orthorhombic Ga2 La1 P3 (Imm2, No. 44); r2SCAN+rVV10; crystallographic density D_x 4.51 g/cm^3; energy above the lowest-energy combination of other phases 69 meV/atom; cohesive energy per atom 4.37 eV atom⁻¹; N(E_F) 0.06 per eV per atom
orthorhombic Ba3 Bi4 Zn3 (Pnma, No. 62); DFT-r2SCAN; crystallographic density D_x 7.24 g/cm^3; energy above the lowest-energy combination of other phases 17 meV/atom; cohesive energy per atom 2.67 eV atom⁻¹; N(E_F) 0.04 per eV per atom
Y2NbS5 (Pnma), no spin; r2SCAN+rVV10; crystallographic density D_x 4.59 g/cm^3; cohesive energy per atom 5.75 eV atom⁻¹; N(E_F) 0.884 per eV per atom
orthorhombic Mn3 Ru1 (Immm, No. 71); DFT-r2SCAN; crystallographic density D_x 8.03 g/cm^3; energy above the lowest-energy combination of other phases 7 meV/atom; cohesive energy per atom 4.14 eV atom⁻¹; N(E_F) 0.52 per eV per atom
monoclinic Al1 Ga2 Ho4 Si2 (C2/m, No. 12); DFT-r2SCAN; crystallographic density D_x 7.60 g/cm^3; energy above the lowest-energy combination of other phases 85 meV/atom; N(E_F) 0.48 per eV per atom
trigonal Ca1 Co1 Mg1 S4 Sn1 (P3m1, No. 156); DFT-r2SCAN; crystallographic density D_x 3.47 g/cm^3; energy above the lowest-energy combination of other phases 64 meV/atom; cohesive energy per atom 4.17 eV atom⁻¹; N(E_F) 0.07 per eV per atom
monoclinic Cu1 Ni1 S4 Y1 (P2₁/m, No. 11); r2SCAN+rVV10; crystallographic density D_x 4.73 g/cm^3; energy above the lowest-energy combination of other phases 62 meV/atom; cohesive energy per atom 4.74 eV atom⁻¹; N(E_F) 0.24 per eV per atom
monoclinic Al1 Cu1 P1 Y1 (P2₁/m, No. 11); r2SCAN+rVV10; crystallographic density D_x 4.89 g/cm^3; energy above the lowest-energy combination of other phases 57 meV/atom; cohesive energy per atom 4.94 eV atom⁻¹; N(E_F) 0.15 per eV per atom
superfluorous phase B (Mg₁₀Si₃O₁₄F₄); DFT-r2SCAN; crystallographic density D_x 3.44 g/cm^3; energy above the lowest-energy combination of other phases 36 meV/atom; cohesive energy per atom 5.59 eV atom⁻¹
Mg3MoN4 (P-1); DFT-r2SCAN; crystallographic density D_x 4.52 g/cm^3; energy above the lowest-energy combination of other phases 91 meV/atom
Mg6Ti8N7 (P-3m1); DFT-PBEsol; crystallographic density D_x 3.82 g/cm^3; energy above the lowest-energy combination of other phases 49 meV/atom; N(E_F) 0.42 per eV per atom
rhombohedral Co1 Fe3 Nb2 (R3̄m, No. 166); DFT-r2SCAN; crystallographic density D_x 8.38 g/cm^3; energy above the lowest-energy combination of other phases 59 meV/atom; cohesive energy per atom 5.30 eV atom⁻¹; N(E_F) 0.84 per eV per atom
CoBrCl (I212121); r2SCAN+U; crystallographic density D_x 3.36 g/cm^3; energy above the lowest-energy combination of other phases 36 meV/atom
triclinic Cu1 Hf1 O3 (P1̄, No. 2); DFT-r2SCAN; crystallographic density D_x 8.64 g/cm^3; energy above the lowest-energy combination of other phases 61 meV/atom; cohesive energy per atom 6.28 eV atom⁻¹
orthorhombic N3 Ni1 Th4 (Cmcm, No. 63); DFT-r2SCAN; crystallographic density D_x 11.76 g/cm^3; energy above the lowest-energy combination of other phases 32 meV/atom; cohesive energy per atom 6.71 eV atom⁻¹; N(E_F) 0.67 per eV per atom
LaGaAl (P6/mmm); DFT-r2SCAN; crystallographic density D_x 5.25 g/cm^3; energy above the lowest-energy combination of other phases 34 meV/atom; cohesive energy per atom 4.12 eV atom⁻¹; N(E_F) 0.49 per eV per atom
orthorhombic Co1 Ti2 Zr1 (Pnma, No. 62); DFT-r2SCAN; crystallographic density D_x 6.02 g/cm^3; energy above the lowest-energy combination of other phases 92 meV/atom; cohesive energy per atom 5.06 eV atom⁻¹; N(E_F) 1.44 per eV per atom
monoclinic Bi1 La1 O6 Sb1 (P2₁/c, No. 14); r2SCAN+rVV10; crystallographic density D_x 7.51 g/cm^3; energy above the lowest-energy combination of other phases 14 meV/atom; cohesive energy per atom 5.10 eV atom⁻¹
hexagonal As1 K2 Na1 (P6₃/mmc, No. 194); r2SCAN+rVV10; crystallographic density D_x 2.31 g/cm^3; energy above the lowest-energy combination of other phases -22 meV/atom; cohesive energy per atom 2.03 eV atom⁻¹
GaMoTe2 (C2/m); r2SCAN+rVV10; crystallographic density D_x 5.74 g/cm^3; energy above the lowest-energy combination of other phases 55 meV/atom; cohesive energy per atom 3.80 eV atom⁻¹; N(E_F) 0.23 per eV per atom
tetragonal Co1 Ti1 V1 (P4/nmm, No. 129); DFT-r2SCAN; crystallographic density D_x 6.46 g/cm^3; cohesive energy per atom 4.86 eV atom⁻¹; N(E_F) 0.53 per eV per atom
monoclinic Al1 Ir1 O3 (C2/m, No. 12); DFT-r2SCAN; crystallographic density D_x 8.20 g/cm^3; energy above the lowest-energy combination of other phases 240 meV/atom; cohesive energy per atom 5.69 eV atom⁻¹
monoclinic Mg1 Se5 Si2 (C2/m, No. 12); r2SCAN+rVV10; crystallographic density D_x 3.87 g/cm^3; energy above the lowest-energy combination of other phases 46 meV/atom; cohesive energy per atom 3.83 eV atom⁻¹
monoclinic Bi1 S4 Te1 (C2, No. 5), no spin; r2SCAN+rVV10; crystallographic density D_x 4.94 g/cm^3; cohesive energy per atom 3.02 eV atom⁻¹
monoclinic La2 Ni2 Se5 (C2, No. 5); r2SCAN+rVV10; crystallographic density D_x 6.78 g/cm^3; energy above the lowest-energy combination of other phases 134 meV/atom; cohesive energy per atom 4.87 eV atom⁻¹; N(E_F) 0.33 per eV per atom
rhombohedral Hg2 In2 Se3 (R3̄m, No. 166); r2SCAN+rVV10; crystallographic density D_x 8.28 g/cm^3; energy above the lowest-energy combination of other phases 26 meV/atom; cohesive energy per atom 2.56 eV atom⁻¹; N(E_F) 0.25 per eV per atom
MgNi2H3 (Cmce); DFT-r2SCAN; crystallographic density D_x 5.29 g/cm^3; energy above the lowest-energy combination of other phases -18 meV/atom; cohesive energy per atom 3.20 eV atom⁻¹; N(E_F) 0.19 per eV per atom
Ba3ZrO5 (P4/mmm); DFT-r2SCAN; crystallographic density D_x 5.92 g/cm^3; energy above the lowest-energy combination of other phases 15 meV/atom; cohesive energy per atom 6.12 eV atom⁻¹
AgBi2GaO5 (P21); r2SCAN+rVV10; crystallographic density D_x 8.19 g/cm^3; energy above the lowest-energy combination of other phases 111 meV/atom; cohesive energy per atom 4.13 eV atom⁻¹
monoclinic Bi2 Cd1 Mg2 (P2₁/m, No. 11); r2SCAN+rVV10; crystallographic density D_x 6.93 g/cm^3; energy above the lowest-energy combination of other phases 18 meV/atom; cohesive energy per atom 2.20 eV atom⁻¹; N(E_F) 0.08 per eV per atom
tetragonal Al2 Fe1 Rh1 (P4/mmm, No. 123), no spin; DFT-r2SCAN; crystallographic density D_x 7.17 g/cm^3; cohesive energy per atom 4.97 eV atom⁻¹; N(E_F) 0.643 per eV per atom
tetragonal Fe6 Pd1 (P4/nmm, No. 129); DFT-r2SCAN; crystallographic density D_x 8.52 g/cm^3; energy above the lowest-energy combination of other phases 0 meV/atom; cohesive energy per atom 4.62 eV atom⁻¹; N(E_F) 0.66 per eV per atom